Computed values

the gas-phase reaction Ga(thd) → Ga + thd, thd: 2,2,6,6-tetramethyl-3,5-heptanedionato / a collision-limit estimate on ωB97M(2)//PBE0-D3(BJ) (remark: not checked against measurements) / upper limit of log10 k∞ (k∞ in s⁻¹) at 200 °C: -29.9 / upper limit of log10 k∞ (k∞ in s⁻¹) at 300 °C: -21.5 / upper limit of log10 k∞ (k∞ in s⁻¹) at 400 °C: -15.6
a-InGaZnO4 at a low density of 5.24 g/cm³, Zn atom (with a share of the trapped electrons; neighbours O at 1.90, 1.98 and 2.20 Å; nearest metal Ga at 2.51 Å; 1.75 Å from the defect) at an O vacancy (charge 0; the missing O was bonded to 1 Ga and 3 Zn; nearest metals Ga at 1.6 Å, Zn at 1.7 Å, Zn at 2.5 Å, Zn at 2.6 Å and Zn at 3.7 Å) / LAK on r²SCAN geometries (remark: such values missed their lab check; a learned potential made the glass) / ⁶⁷Zn quadrupole coupling C_Q (eQV_zz/h): 27.1 MHz / EFG asymmetry parameter η: 0.51
aqueous cleavage of the Si-O bond of Si(OH)3-OH by HO2⁻ (keeping its O-O bond), 3 further explicit waters, etchant at 1 mol/L, associative path / r²SCAN-D4/SMD//B3LYP-D4 (remark: this method missed its lab check) / effective activation Gibbs energy at 25 °C (maximum rise above the lowest preceding minimum, reactants included): 55.6 kJ/mol / log10 of the Eyring rate constant per bond (s⁻¹) at 25 °C and 1 M etchant: 3.1
regular B-N bond near the interface of h-BN on monolayer MoS2, 1.8 Å into the h-BN from interface 1, total charge 0, reaction: among the atoms of B-N + H2, a step that breaks H-H and forms B-H and N-H / RPBE (remark: one path at one site in one model; an end point may not be fully relaxed; may include a change elsewhere in the stack; not checked against measurements) / initial-state energy relative to the isolated neutral site and gas-phase H2: 1.37 eV / energy of the reaction-path end point relative to the neutral site and H2 at infinite separation: 2.51 eV
fragmentation of adsorbed SiBrCH3 into CH3 and SiBr adspecies on Si-terminated t-WSi2(112) / rev-vdW-DF2 (remark: a much lower path may exist) / length of the breaking C-Si bond in the transition state: 2.11 Å / magnitude of the TS imaginary frequency with the slab atoms held fixed: 120 cm⁻¹ / net QTAIM charge on the adsorbate in the transition state: -0.30 e / ZPE correction to Ea,fwd: -0.05 eV
Hf-substituted wurtzite AlN (cation-site fraction 12.5%) with compensating cation vacancies (cation-site fraction 4.17%), stress-free, one quasi-random Al40Hf6N48 cell, uniform polarization reversal through the layered hexagonal structure / r²SCAN (remark: the same calculation in r2SCAN+rVV10 missed its lab check; real films switch at far lower fields) / intrinsic coercive field from the maximum slope of the switching path, forward: 20.3 MV/cm / intrinsic coercive field from the maximum slope of the switching path, backward: 20.4 MV/cm
hydroxylated monoclinic ZrO2(-111) with 4.5 bridging OH nm⁻², MoCl5 adsorbed, 1.33 nm² cell / rev-vdW-DF2//r²SCAN+rVV10 (remark: not checked against measurements; includes a rearrangement of the surface) / E_ads of the molecule (negative = bound): -2.80 eV
gas-phase dissociative ionization e⁻ + MoO2(OiPr) → MoO(OiPr)⁺ + O + 2 e⁻ / r²SCAN-D4//ωB97X-D3(BJ) (remark: not checked against measurements) / thermochemical onset at 0 K: 14.12 eV
solid Ga(C11H22N3Si2)(Me)2 (C11H22N3Si2 has SMILES C[Si](C)(C)[N-]c1cccc(N[Si](C)(C)C)n1), molecular crystal, space group P21/c, 4 formula units per primitive cell, hypothetical packing copied from the Al analogue / r²SCAN+rVV10//rev-vdW-DF2 (remark: the same calculation in rev-vdW-DF2 missed its lab check on differences between like compounds) / static energy of sublimation ΔE_sub, phonons and molecular vibrations excluded: 118.8 kJ/mol / Δ_subH at 298 K (approximated by static Δ_subE − 2RT): 113.8 kJ/mol
the gas-phase dissociative ionization e⁻ + RuF → Ru⁺ + F + 2 e⁻ / CCSD(T)//ωB97X-D3(BJ) (remark: not checked against measurements; an atom's spin-orbit lowering may be too small) / thermochemical onset at 0 K: 11.47 eV
gas-phase reaction CoH(CO)4 → CoH(CO)3 + CO / ωB97M(2)//PBE0-D3(BJ) (remark: this method missed its lab check) / bond dissociation enthalpy (BDE) at 298 K: 205.4 kJ/mol
polar orthorhombic Pca2_1 phase of HfO2 with 12.5% of its cations replaced by La clustered on neighbouring sites and 3.12% of its O sites vacant for charge compensation, stress-free, Hf28La4O62 cell / DFT-LDA (remark: not checked against measurements; the polar phase is strongly distorted) / ⟨ε∞⟩: 5.07
methylated a-SiO2 representing SiOCH, with surface densities of 2.8 nm⁻² for Si-CH3 and 1.4 nm⁻² for OH, bis(acetylacetonato)dicarbonylruthenium adsorbed on a full inhibitor layer of bis(dimethylamino)dimethylsilane (bound by SiMe2(NMe2)2 + H* → SiC4H12N* + C2H7N; 0.7 per nm²), 1.45 nm² cell, gas at 10 Pa / transition-state theory on optB88-vdW//r²SCAN+rVV10 (remark: not checked against measurements; one patch of a glass that a learned potential made; the slab may have a lower form; with estimated vibrations) / common logarithm of the fraction of sites occupied by the intact molecule at equilibrium at 250 °C, disregarding reactions: -5.1
AlN(0001), with NH2 on three in four of the top Al atoms and NH3 on the rest, reaction Ru(cymene)(chd) → Ru(cymene)* + chd (Ru(cymene)(chd) = (1,3-cyclohexadiene)(p-cymene)ruthenium), 1.00 nm² cell / HSE06-D3(BJ)//r²SCAN+rVV10 (remark: not checked against measurements; crowded by its periodic images; its electronic state is in doubt; the polar slab has an unscreened field) / ΔEr for non-interacting reactants going to non-interacting products: 1.97 eV
clean (0001) face of beta-Si3N4, etch step CH2F2(g) → CH2F (on 1 N) + F (on 1 Si) (CH2F2 breaking its C-F bond), 1.50 nm² cell / transition-state theory on r²SCAN+rVV10 (remark: not checked against measurements; the surface is metastable, as it has a lower form) / decadic logarithm of the barrier-crossing rate constant in s⁻¹ from the adsorbed state at 25 °C: 9.3 / decadic logarithm of the barrier-crossing rate constant in s⁻¹ from the adsorbed state at 250 °C: 10.7 / decadic logarithm of the barrier-crossing rate constant in s⁻¹ from the adsorbed state at 600 °C: 11.6
clean Ru(0001), (benzene)(1,3-cyclohexadiene)ruthenium adsorbed on a full inhibitor layer of butanethiol (bound by BuSH → C4H9S* + ½ H2; 5.7 per nm²), less one molecule per cell,, 1.57 nm² cell / r²SCAN+rVV10 / min. d(H···H) between adsorbate and inhibitor: 2.15 Å / vertical distance of the precursor's Ru above the undisturbed layer's highest heavy atom: 1.6 Å / net Bader charge of the adsorbed molecule: 0.01 e